PBE0-D3(BJ) predicts that gaseous W(PF3)3 has a W-P bond length (central atom to ligand) of 2.197 angstrom, a partial charge on the central W from IAO population analysis of -0.41 e and a Q$_{Bader}$ of the central W of 0.63 e.